1. MnCoPt in P3m1: DFT (LDA) (remark: doubtful: it includes the strain energy of another functional's geometry) ΔEf 0.22 eV atom⁻¹
2. Cs2Ga2SO3 in R-3m: WC electron effective mass 0.22 m_e
3. LuCoTeSe in P3m1: PET-OMat-S (machine-learned potential) (remark: doubtful: it relaxed to a cell whose proportions differ from the given one's by over 8%) ΔEf -0.80 eV atom⁻¹
4. Sc5Al2N7 in R-3m, (0001) plane strained biaxially by +1%: DFT (PBE) strain energy 3.120 meV per atom, average of the two in-plane principal stresses (tension taken as positive) 4.840 GPa